Task: estimate the PBE+U result for LiCoPO4 in Pc.
Answer: density 3.04 g/cm³

Q: What does r2SCAN give for tetragonal NaLuF4 (sodium lutetium tetrafluoride) in I41/amd, tetragonal?
A: The density is 6.05 g/cm³, the energy above competing phases is 18 meV/atom and the cohesive energy is 5.42 eV/atom.

Q: What does r2SCAN give for monoclinic Fe7O10 in C2/m, monoclinic?
A: The density is 4.94 g/cm³, the energy above competing phases is 79 meV/atom, the cohesive energy is 5.18 eV/atom and the states at Fermi level is 0.28 per eV per atom.

Q: What does r2SCAN+U give for trigonal SrCo2OsO6 in P-31c, trigonal?
A: The density is 6.01 g/cm³, the energy above competing phases is 80 meV/atom and the states at Fermi level is 0.29 per eV per atom.

Task: estimate the r2SCAN result for tetragonal Ti4Ta2Tc3 in I4mm, tetragonal.
Answer: density 9.88 g/cm³, energy above competing phases 51 meV/atom, cohesive energy 6.31 eV/atom and states at Fermi level 0.88 per eV per atom

Q: What does r2SCAN give for tetragonal CaPbF4 in I41/amd, tetragonal?
A: The density is 5.84 g/cm³ and the cohesive energy is 4.78 eV/atom.

Q: What does r2SCAN give for Sc7Pb3 in I4/mmm?
A: The density is 6.44 g/cm³, the cohesive energy is 4.11 eV/atom and the states at Fermi level is 0.52 per eV per atom.

Task: estimate the r2SCAN+rVV10 result for monoclinic CsLa2CuSe6 in C2/m, monoclinic.
Answer: density 5.31 g/cm³, energy above competing phases 21 meV/atom and cohesive energy 4.46 eV/atom

Q: What does r2SCAN give for orthorhombic ScNiIn2 in Cmcm, orthorhombic (without spin polarization)?
A: The density is 7.30 g/cm³, the cohesive energy is 3.82 eV/atom and the states at Fermi level is 0.41 per eV per atom.

Q: What does r2SCAN+U give for Co5Al3O12 in Pc?
A: The density is 5.54 g/cm³ and the energy above competing phases is 30 meV/atom.

Task: estimate the r2SCAN result for delafossite CuRhO2 in R-3m, rhombohedral.
Answer: density 7.04 g/cm³, energy above competing phases -49 meV/atom and cohesive energy 4.56 eV/atom

Task: estimate the r2SCAN+U result for triclinic ZnNi2F9 in P1, triclinic.
Answer: density 4.41 g/cm³ and energy above competing phases 65 meV/atom

Q: What does PBE give for Pb2FeOsO6 in I4mm?
A: The density is 9.30 g/cm³, the energy above competing phases is 45 meV/atom and the cohesive energy is 4.88 eV/atom.

Task: estimate the r2SCAN result for monoclinic Mn3Ga4Si3N10 in C2, monoclinic.
Answer: density 5.10 g/cm³, energy above competing phases 35 meV/atom and cohesive energy 5.00 eV/atom

Q: What does r2SCAN give for hexagonal CsRbKP in P63mc, hexagonal?
A: The density is 2.98 g/cm³, the energy above competing phases is 6 meV/atom and the cohesive energy is 1.73 eV/atom.

Q: What does r2SCAN+rVV10 give for triclinic RbMoS2 in P-1, triclinic?
A: The density is 4.99 g/cm³, the energy above competing phases is 91 meV/atom and the cohesive energy is 4.25 eV/atom.

Q: What does r2SCAN give for cubic Y3InN4 in Pm-3m, cubic?
A: The density is 6.37 g/cm³, the cohesive energy is 5.66 eV/atom and the states at Fermi level is 0.005 per eV per atom.

Q: What does r2SCAN give for Ag2(HF2)F5 in C2?
A: The density is 4.30 g/cm³, the energy above competing phases is 49 meV/atom and the cohesive energy is 2.63 eV/atom.

Task: estimate the PBE result for KDyPt4 in F-43m.
Answer: density 14.06 g/cm³, energy above competing phases 69 meV/atom and states at Fermi level 0.88 per eV per atom

Task: estimate the r2SCAN result for hexagonal BaW3N6 in P63/m, hexagonal.
Answer: density 8.26 g/cm³, cohesive energy 5.99 eV/atom and states at Fermi level 0.371 per eV per atom

Task: estimate the r2SCAN result for monoclinic SnP4F2 in Pm, monoclinic.
Answer: density 3.35 g/cm³, energy above competing phases 79 meV/atom and cohesive energy 3.60 eV/atom

Q: What does PBE give for Li3Mg2Ga in P63/mmc?
A: The density is 2.11 g/cm³, the energy above competing phases is 36 meV/atom, the cohesive energy is 1.89 eV/atom and the states at Fermi level is 0.45 per eV per atom.

Q: What does r2SCAN+rVV10 give for orthorhombic Na2P3 in Fmmm, orthorhombic?
A: The density is 2.15 g/cm³, the energy above competing phases is 26 meV/atom and the cohesive energy is 3.00 eV/atom.

Task: estimate the PBEsol result for cubic Zr8H9 in F-43m, cubic.
Answer: density 5.85 g/cm³ and states at Fermi level 0.69 per eV per atom